Simulation summary

SnGeSi2O8 (P1) (+1.6% uniaxial strain along [001]) was studied in HSE06@PBE, where its computed E_g^dir equals 4.746 eV.
HfZrGe2O8 (I-4, No. 82) (-0.5% uniaxial strain along [110]) was studied in PBE (remark: doubtful), where its electron effective mass equals 0.81 m0.
TaRuS4 (P21/c, No. 14) (at 15 GPa) was studied in r²SCAN, where its cell length a equals 5.799 Å, its unit-cell edge length b equals 5.626 Å, its lattice parameter c equals 5.683 Å, its density equals 7.349 g/cm3, its mean nearest-neighbor separation equals 2.318 Å and its minimum first-shell coordination distance d_min of Ta equals 2.376 Å.
ScAu2 (I4/mmm) was studied in PBEsol, where its basal-plane resistivity scaling figure of merit (ρ_0λ) equals 15.45 10⁻¹⁶ Ω m² and its (ρλ)_c equals 16.66 10⁻¹⁶ Ω m².
In2BAlN4 (I-4, No. 82) (+2% biaxial strain in the (001) plane, other dimensions held) was studied in PBEsol, where its computed E_g^dir equals 1.248 eV.
Within rVV10, In3GaSe3S (P3m1, No. 156) (-1% biaxial strain in the (0001) plane) is found to have an E(ε) − E(0) of 1.354 meV atom⁻¹ and a ⟨σ_∥⟩ (tension positive) of -0.790 GPa.
NiRu (R-3m, No. 166) was studied in LAK (remark: doubtful: it includes the strain energy of another functional's geometry), where its formation energy from the elements equals 0.2 eV/atom.
Within rVV10, KHgCl3 (Pm-3m, No. 221) is found to have a density of electronic states g(E) within roughly 0.2 eV on either side of the Fermi level of 0.083 states/eV per atom.
Au (gold) (I4/mmm, No. 139) was studied in r²SCAN (remark: doubtful: it includes the strain energy of another functional's geometry), where its total energy with respect to the face-centered cubic phase equals 12.16 meV atom⁻¹.
Mg2SSe (F-43m, No. 216) was studied in PET-OMAD-S+D3(BJ) (machine-learned potential), where its mean atomic volume equals 24 Å3/atom.
A sheet of BiSbSe3 was studied in PBE, where its ionization potential equals 5.4 eV.
Within PBE, Ta2NbN3 (P-6m2, No. 187) (remark: doubtful: it includes the strain energy of another functional's geometry) is found to have an energy per atom referenced to the Imm2-ordered phase with 50% unlike pairs of 0.654 meV atom⁻¹.
Within PBE, K5NaSe3 (P-62m, No. 189) is found to have a formation energy from the elements of -0.9 eV/atom.
Within LDA, PbVCSn (P3m1, No. 156) is found to have a mean atomic volume of 20 Å3/atom.
Within PET-MAD-S 1.6 (machine-learned potential), TiO2 (titanium dioxide) (P3221, No. 154) (+0.8% uniaxial strain along [1-100]) is found to have an E(ε) − E(0) of 0.164 meV atom⁻¹ and a uniaxial stress σ (positive in tension) of 0.339 GPa.
Ca3Mn2O7 (Cmcm, No. 63) (-3.6% biaxial strain in the (001) plane, other dimensions held) was studied in PBEsol, where its maximum atom-resolved spin moment equals 2.553 μ_B and its ⟨σ_∥⟩ (tension positive) equals -17.94 GPa.
Zr2HfSiO8 (I-4m2) (on the lattice of Zr2TiSiO8) was studied in HSE06, where its computed E_gap equals 6.1 eV.
Zr2Rh4AlBi (R-3m) was studied in PBE, where its computed E_gap equals 0.0 eV.
Within PBEsol, ZrTi3Si3Ge (Pm) is found to have a mean atomic volume of 16 Å3/atom.
Within PBEsol, Ge3Si3N8 (Pm, No. 6) (+0.5% uniaxial strain along [001]) is found to have a cell length a of 7.851 Å, a unit-cell edge length b of 3.005 Å, a lattice parameter c of 7.897 Å, a density of 4.253 g/cm3, a mean nearest-neighbor separation of 1.770 Å and a minimum first-shell coordination distance d_min of Ge of 1.820 Å.
Within GW (G0W0 from PBE), beta-beryllium oxide (-1% biaxial strain in the (001) plane) is found to have a computed E_gap of 10.1 eV. In the lab, unstrained BeO (P63mc) shows a band gap of 10.6 eV.
Within PBEsol, cubic VFeSb (on the lattice of NbFeSb) (remark: without LO-TO splitting) is found to have a highest phonon wavenumber at q = 0 (without LO–TO splitting) of 246 cm⁻¹.
V2Te3 (R-3, No. 148) (-2% biaxial strain in the (0001) plane) was studied in PBE, where its mean atomic volume equals 25 Å3/atom.
Mg2Zn2S3Se (P3m1) (+0.8% biaxial strain in the (10-10) plane) was studied in MACE-MPA-0 (machine-learned potential), where its mean atomic volume equals 23 Å3/atom.
Within rigid-ion Morse (force field), MgZn2O3 (Imm2) (+2.4% uniaxial strain along [001]) is found to have an E(ε) − E(0) of 0.917 meV atom⁻¹ and a uniaxial stress σ (positive in tension) of 1.124 GPa.
Fe3TlSe3 (P63/m, No. 176) was studied in PET-OMat-S (machine-learned potential), where its mean atomic volume equals 22 Å3/atom.
Within PBEsol, InAlN2 (Cm) (-0.75% uniaxial strain along [010]) is found to have a mean atomic volume of 13 Å3/atom.
Within HSE06@PBE, NaAgBr2 (P3m1, No. 156) (on the lattice of NaAgCl2) is found to have a computed E_gap of 3.2 eV.
Within PBE, GaAlNSb (R3m, No. 160) is found to have a density of electronic states g(E) within roughly 0.2 eV on either side of the Fermi level of 0.256 states/eV per atom.
orthorhombic ZnGeN2 (Pna21) was studied in PBE, where its electron effective mass equals 0.17 m0.
Mn3TeO6 (manganese orthotellurate) (R-3, No. 148) (-0.75% biaxial strain in the (11-20) plane) was studied in r²SCAN (remark: not the ground state), where its maximum atom-resolved spin moment equals 4.538 μ_B, its E(ε) − E(0) equals 1.048 meV atom⁻¹ and its ⟨σ_∥⟩ (tension positive) equals -1.619 GPa.
Within SevenNet-0 (machine-learned potential), YScO3 (yttrium scandate) (Pm-3m, No. 221) is found to have a ΔE relative to P3m1 of 374.2 meV atom⁻¹.